In experiments on ZnSe (F-43m), the defect level above the valence band is 550 meV (for Au, acceptor, approximate value, photoluminescence). Au_Zn in zinc selenide (lowest-energy configuration for each charge state) was studied in r2SCAN (remark: not checked against measurements), where its (0/-) charge transition level above the VBM equals 0.52 eV, its pressure coefficient of the energy separation from the VBM up to the (0/-1) level equals 0 meV/GPa and its linear pressure coefficient of E_CBM − ε(0/-1) equals 66 meV/GPa.
P on C's site next to Sc on Si's site in 4H-SiC (space group P63mc) (4H polytype, charge +1, spin 1/2, on the quasi-cubic site of C and the quasi-cubic site of Si, about Cs symmetry, nucleus: Si with 4 C at 1.84 to 1.94 Å, 1.91 Å from the atom with the most spin) was studied in DD-PBE0 on HSE06 geometries (remark: the isotropic part lacks core polarization), where its ²⁹Si isotropic hyperfine coupling constant equals 18.3 MHz and its ²⁹Si anisotropic hyperfine parameter b (with A∥ = a + 2b) equals 0.55 MHz.
a single Os adatom on uncoated TaC(100) was studied in rev-vdW-DF2 (remark: the same calculation in r2SCAN+rVV10 missed its lab check on barriers), where its lowest hopping diffusion barrier equals 0.371 eV.
Within r2SCAN, Pd_Mo in a-MoN (unweighted average over sites) (remark: not checked against measurements; a learned potential made the glass; only 1 site gave a value; sites were chosen for an easy hop of the host's atom) is found to have a binding energy of the solute–V_Mo pair at neighbouring sites (positive = bound) of 0.50 eV and a Q − Q_self for the vacancy hop, with Mo as the self-diffusing atom (barrier difference less binding) of -1.18 eV.
The In_Ga–Zn_Ga pair in gallium nitride (in the q = -1 charge state) was studied in r2SCAN, where its Bader atomic charge at a single N site (distance to defect centre: 1.3 Å) equals -1.59 e, its Bader atomic charge at a single N site (distance to defect centre: 2.3 Å) equals -1.60 e, its Bader atomic charge at a single N site (distance to defect centre: 2.5 Å) equals -1.61 e, its Bader atomic charge at a single N site (distance to defect centre: 2.6 Å) equals -1.60 e, its q_Bader(Ga) averaged over 3 atoms 2.8 Å from the defect center equals 1.61 e and its q_Bader(N) averaged over 2 atoms 3.3 Å from the defect center equals -1.61 e.
the formation of solid Rh and gaseous 4 POF₃ + 9/2 O₂ + 1/2 H₂O from gas-phase RhH(PF₃)₄ + 9/2 O₃ was studied in CCSD(T) with measured sublimation enthalpies, where its Δ_rH(298 K) equals -18.82 eV.
Within HISS, O_i close to the Ge(001)–HfO₂ boundary (7.2 Å into the Ge from interface 2, the lower (001) face of Ge against HfO2, bonded to 2 Ge at charge 0, Fermi level at the VBM of Ge, against O2 molecules) (remark: one site in one model; not checked against measurements) is found to have a formation energy, charge state 0 of -1.44 eV.
Within DD-PBE0 on HSE06 geometries, the Ca_Ga–Gaᵢ pair in beta-gallium oxide (space group C2/m) (charge state +1, total spin 1/2, Ga site with CN = 6 (avg. Ga–O 2.00 Å), point group ≈ C1) (remark: this charge is never the stable one) is found to have a spin population summed over all Ca atoms of 0.00 electrons, a spin population summed over all Ga atoms of 0.51 electrons and a spin population summed over all O atoms of 0.49 electrons.
Within CCSD(T) with a fixed core hole on r2SCAN+rVV10 geometries, a C atom (bonded to 3 C and P) of gaseous (tert-butyl)phosphine (PH2(tBu)) (free molecule) is found to have a XPS chemical shift of C 1s vs. C bonded to 4 H in CH₄(g) of -0.24 eV.
Within ωB97M-V/SMD//B3LYP-D4, the aqueous cleavage of the Hf-O bond of Hf(OH)3-OHf(OH)3 (a cluster model of HfO2) by H3PO4 (4 further explicit waters, etchant at 1 mol/L, a path on which the metal first binds the new group) (remark: this method missed its lab check; the metal has fewer neighbors than in many solids, so may react far more easily than its film; the metal may hold too few waters; ωB97M-V's barriers on metals are below measured ones; forms with a further bridge, which can be much lower, were left out) is found to have a gas-phase electronic component of the free-energy barrier at 25 °C of 61.7 kJ mol⁻¹, a continuum solvation contribution to the Gibbs energy of activation at 25 °C of -3.4 kJ mol⁻¹, a contribution of the zero-point energy change to the free energy of activation at 25 °C of -3.5 kJ mol⁻¹, a ΔH_therm contribution to ΔG‡(25 °C) of 1.1 kJ mol⁻¹ and an entropic contribution (−TΔS‡) to the Gibbs free energy of activation at 25 °C of -4.5 kJ mol⁻¹.
breaking of the Si-O bond of Si(OH)F₂-OH by HF and H₃PO₄ together in aqueous medium (explicit solvation by 3 extra waters, 1 molar etchant in preassociated form, associative channel) was studied in LC-ωPBE-D3(BJ)/SMD//B3LYP-D4 (remark: this method missed its lab check), where its ΔG(separated reactants → reactant complex) at 25 °C equals 25.6 kJ mol⁻¹, its Gibbs free energy of the first transition state (Si-F bond formation) relative to the separated reactants at 25 °C equals 36.2 kJ mol⁻¹, its relative free energy ΔG of the adduct IM1 at 25 °C (separated reactants taken as zero) equals 4.9 kJ mol⁻¹, its Gibbs free energy of the second transition state (H transfer) relative to the separated reactants at 25 °C equals 14.3 kJ mol⁻¹, its G(INT2, adduct) − G(separated reactants) at 25 °C equals 14.2 kJ mol⁻¹ and its Gibbs free energy of the product complex relative to the separated reactants at 25 °C equals 14.3 kJ mol⁻¹.
Within ωB97M-V/SMD//B3LYP-D4, transition state 2 for aqueous-phase rupture of the Si–N bond by H₃PO₄ plus H₃O⁺ in a Si(CH₃)(NH₂)₂-NHSiH₃ cluster representing SiCN (3 further explicit waters, etchant at 1 mol/L, its parts already together, associative path; at this point: H transfer) is found to have a Si-N WBO (bond to leaving group) of 0.68, an IAO partial charge of the central Si of 1.68 e and a leaving-nitrogen IAO charge of -1.07 e.
Within r2SCAN on r2SCAN+rVV10 geometries, an N atom (in C12H29N3Ta; bonded to 2 C and Ta; N-C 1.46 to 1.47 Å, N-Ta 2.02 Å) of the adsorbed product of the step O-H* + Ta(NtBu)(NEt2)3 → O-Ta(NtBu)(NEt2)2* + HNEt2 on OH-terminated m-ZrO₂(1̄11) (4.5 bridging OH nm⁻²) (areal coverage of 0.75 per square nanometer) (remark: the product may have lower forms) is found to have an atoms-in-molecules (AIM) charge on N in the ground state of -1.26 e, a N Bader charge (core-hole state, incl. hole charge) of -1.19 e and a core-hole-induced increase in the adsorbate's Bader electron count (overestimates CT) of 0.22.
The band of the Si-O stretch of O bonded to Hf and Si (one mode per cell) at the reacting site after the step O-H* + SiCl4 → O-SiCl3* + HCl on hydroxylated (1̄11) surface of monoclinic HfO₂ with 2.3 terminal OH/nm² and 2.3 bridging OH/nm² (cell covering 1.3 square nanometres) was studied in r2SCAN+rVV10 (remark: not checked against measurements; the product may have lower forms), where its surface-normal component of the infrared intensity per cell equals 72 km/mol.
Within ωB97M-V/SMD//B3LYP-D4 with 12 explicit outer waters plus a DLPNO-CCSD(T) correction found without them, the aqueous equilibrium [MoO4]²⁻ + C6H6O ⇌ [MoO3(C6H5O)(OH)]²⁻ (ligand, in any protonation state: phenolate) (remark: not checked against measurements, and ωB97M-V/SMD's mean absolute error on binding constants is 2.5 log units) is found to have a log K value for the reaction at 25 °C of -4.0.
thermal ALD of TiSi on Si-terminated TiSi(210) (axes b < c < a) from Ti(N(CH3)2)3Cp, then SiH3Cl (doses: 10 Pa for 2 s then 100 Pa for 10 s, with 5 s purges) was studied in a mean-field microkinetic model on rev-vdW-DF2 (worse than guessing on published processes) (remark: this model missed its lab check; the model has no sink for the precursor's carbon, so any that stays limits growth; no growth of TiSi, with solid SiC favoured; that may be false, as this functional puts deposition too far uphill), where its net Si GPC at 100 °C equals 0.00 atoms/nm², its net Ti GPC at 100 °C equals 0.00 atoms/nm², its net Si GPC at 200 °C equals 0.00 atoms/nm², its net Ti GPC at 200 °C equals 0.00 atoms/nm², its net Si GPC at 300 °C equals 0.00 atoms/nm² and its net Ti GPC at 300 °C equals 0.00 atoms/nm².